- TaN in P-6m2, single additional In atom, having replaced one N by kick-out, that N pushed off its site: r²SCAN Bader charge on In -0.26 e, In site moment, m(In) 0 Bohr magnetons, Ω_rel 38.8 Å³, nearest In–N separation 2.09 Å, nearest In–Ta separation 2.36 Å